Crystal  Space group  System  Functional  Result
tetragonal NbZrCN  P4mm  -  BEEF-vdW  density of states within about 0.4 eV of the Fermi level 0.359 states/eV per atom
rhombohedral Zr3Y5N8  R-3m  -  GGA-PBEsol  density of states within about 0.4 eV of the Fermi level 0.207 states/eV per atom
RhPt3Al4  R3  Pd substituting for Pt, 1 in 12  rev-vdW-DF2  density of states within about 0.4 eV of the Fermi level 0.412 states/eV per atom
tetragonal Al5V4  I4/mmm  -  DFT-LDA  density of states within about 0.4 eV of the Fermi level 0.731 states/eV per atom
tetragonal CoIr2Mo  I4/mmm  -  GGA-PBEsol  density of states within about 0.4 eV of the Fermi level 0.941 states/eV per atom; spin polarisation near the Fermi level -12.04 %; largest spin moment on one atom 1.054 μB
orthorhombic ZrSc3N4  Cmmm  -  TM  density of states within about 0.4 eV of the Fermi level 0.160 states/eV per atom
monoclinic Ni9Y2La  C2/m  -  r²SCAN  density of states within about 0.4 eV of the Fermi level 0.950 states/eV per atom
MgRu6As4  P-6m2  Au substituting for Ru (4-fold site), 1 in 18  HSE  density of states within about 0.4 eV of the Fermi level 0.357 states/eV per atom
orthorhombic NiNb2Si2  Immm  -  r²SCAN  density of states within about 0.4 eV of the Fermi level 0.318 states/eV per atom
hexagonal Sc2Se  P63/mmc  -  GGA-PBEsol  density of states within about 0.4 eV of the Fermi level 1.293 states/eV per atom
tetragonal Cu3AgSr2As4  P-4m2  -  r²SCAN  density of states within about 0.4 eV of the Fermi level 0.330 states/eV per atom
rhombohedral Rh3Ca2P  R-3m  Pd incorporated on the Rh sublattice (PdRh), 1 in 12  GGA-PBEsol  density of states within about 0.4 eV of the Fermi level 0.480 states/eV per atom